Computed values

monoclinic HfO2 (space group P21/c), Sn on Hf's site next to interstitial N, charge +1, C1 symmetry, local vibrational mode: the only one | HSE06 at r²SCAN's lattice (remark: its lab check passed, but had no case like this) | harmonic wavenumber: 960 cm-1
a-SiO2 (4.1 OH/nm²), gain peak (mostly the Si-H stretch of SiH3 bonded to O; the highest in wavenumber of 3 such) in the infrared difference spectrum (after less before, reacting groups only, field normal to the surface, 20 cm-1 line width) of the step O-H* + SiH3(NiPr2) → O-SiH3* + HNiPr2, cell area 1.5 nm² | r²SCAN+rVV10 (remark: such values missed their lab check in r2SCAN+rVV10; one small patch, and a learned potential made the glass; the product may have lower forms) | harmonic wavenumber: 2273 cm-1
Si(110) slab with a single H atom adsorbed on every top-layer atom, band of the rock of CH3 bonded to Si (mixed with the antisymmetric Si-C stretch of CH3 bonded to Si; the 2nd highest in wavenumber of 3 such; 2 modes per cell) at the reacting site after the step Si-H* + SiMe3(NMe2) → Si-SiMe3* + HNMe2, cell area 1.3 nm² | PBEsol (remark: the product may have lower forms) | mean harmonic wavenumber weighted by IR intensity: 726 cm-1
4H-SiC (space group P63mc), pair made of a carbon self-interstitial and the hydrogen interstitial, 4H polytype, charge -1, C1 symmetry, local vibrational mode: the 2nd highest of 7 found about its light atoms, a bend or wag of H across its bond to C | RPBE at r²SCAN's lattice (remark: further local modes may be missing) | harmonic wavenumber: 1413 cm-1